Simulation summary

ordered Hg0.2Zn0.8Se0.4S0.4Te0.2 (Pm); DFT (PBEsol); energy of mixing from HgZn4Se4Te and HgZn4S4Te in the R3m structure: 5.432 meV/atom